Computed values

Q: What does SCAN+rVV10 give for a 2D sheet of HfZrS2Se2 (C2/m) (1L)?
A: The valence band maximum below the vacuum level is 6.2 eV.

Task: estimate the rev-vdW-DF2 result for a neutral Nb interstitial in Hf3NbS8 (P-3m1) (36-site supercell) (remark: doubtful: the cells may differ in a second way, such as a distortion that only some of them made, so their differences needn't come from the stated change).
Answer: density of states within about 0.4 eV of the Fermi energy 0.183 states/eV per atom

Q: What does optB88-vdW give for Sr3Pd2As3 (P2_1/m)?
A: The density of states within about 0.4 eV of the Fermi energy is 0.373 states/eV per atom.

Task: estimate the r2SCAN result for Y3Zn2Al3(010) surface (Cmcm) (10.5 Å thick).
Answer: density of states within about 0.2 eV of the Fermi energy 0.504 states/eV per atom

Q: What does r2SCAN give for Sb at the Se position in a sheet of Ga4TeSeS2 (1 out of 4)?
A: The lattice parameter a is 3.809 angstrom, the lattice parameter b is 6.552 angstrom, the vertical distance between the top and bottom atoms is 5.100 angstrom, the average distance from the dopant site to its 3 nearest neighbors is 2.596 angstrom and the per-atom area change ΔA/A0 is 2.049 %.

Task: estimate the optB88-vdW result for F at the O position in Sr5Bi2O2 (P4/mmm) (1 out of 8) (remark: doubtful: it includes the strain energy of another functional's geometry).
Answer: ΔE_sub 0.0 eV

Task: estimate the PBEsol result for NbWMo2(100) surface (Immm) (9.5 Å thick).
Answer: surface formation energy 3.8 J m-2

Q: What does LDA give for Ca2CdO3(001) surface (Immm) (20.0 Å thick) (remark: doubtful: it includes the strain energy of another functional's geometry)?
A: The surface formation energy is 1.7 J m-2.

Q: What does HSE06 give for Zr5Fe4Co(110) surface (P4/mmm) (8.8 Å thick)?
A: The density of states within about 0.2 eV of the Fermi energy is 0.517 states/eV per atom and the largest local magnetic moment (spin contribution) is 2.933 μB.

Task: estimate the HISS result for BaYNO(010) surface (Pca2_1) (8.4 Å thick).
Answer: calculated Eg (direct) 2.094 eV

Task: estimate the PBEsol+DMFT result for SrAgCrSe3 (P2_1/m).
Answer: maximum dynamically screened moment of a d shell in the paramagnetic state 3.278 μB and largest instantaneous d-shell moment m_inst 3.471 μB

Task: estimate the HSE06 result for a neutral N interstitial in Ac2NOCl (P3m1) (pure-element reservoirs, 30-atom supercell) (remark: doubtful: it includes the strain energy of another functional's geometry).
Answer: formation energy 1.8 eV